| crystal | symmetry | functional | modulus of rigidity (Hill average) [GPa] | polycrystalline Young's modulus (Hill) [GPa] | elastic stiffness c11 [GPa] | elastic stiffness c12 [GPa] | elastic stiffness c13 [GPa] | elastic stiffness c33 [GPa] |
|---|---|---|---|---|---|---|---|---|
| ordered Cd0.4Hg0.6Te | R3m, rhombohedral | PET-MAD-S 1.6+D3(BJ) (machine-learned potential) | 9.19 | 25.65 | 58.75 | 34.16 | 29.39 | 64.70 |